[rVV10] ordered PdSe₀.₅Te₁.₅ in P2₁: average distance from Te to the nearest atom = 2.766 angstrom
[DFT-PBEsol] ordered Li₃PTe₁.₅Se₂.₅ in P1: average distance from Te to the nearest atom = 2.467 angstrom
[DFT-HSE06] ordered Cs₂SeTe₁.₅S₀.₅ in P1: average distance from Te to the nearest atom = 2.577 angstrom
[DFT-PBEsol] BiSb₃Te₆ in P2₁/m: average distance from Te to the nearest atom = 2.952 angstrom